Crystal & Case & Method & Remark & Δμ_spin of the ferromagnetic slab (coated − uncoated) [μB per molecule] \\
\hline
adsorbate-free Co(0001) surface & ordered monolayer of the sulfonic acid C10H5F17O3S (R-SO3H → RSO3* + ½ H2, R = 1H,1H,2H,2H-perfluorodecyl), molecular coverage 2.72 nm⁻², 1 per periodic cell & rev-vdW-DF2 & not checked against measurements; uncertain by about 0.2 μB & 0.0 \\
adsorbate-free Ni(111) surface & ordered monolayer of the alcohol C10H5F17O (R-OH → RO* + ½ H2, R = 1H,1H,2H,2H-perfluorodecyl), molecular coverage 2.75 nm⁻², 1 per periodic cell & rev-vdW-DF2 & not checked against measurements; uncertain by about 0.2 μB & 0.1 \\